Simulation summary

According to SevenNet-l3i5+D3(BJ) (machine-learned potential), Ag2BiSbO2S2 in Imma (remark: doubtful: the cell and its end members may not have kept one structure) has an energy of mixing from AgBiOS and AgSbOS in the P4/nmm structure of -17.39 meV/atom.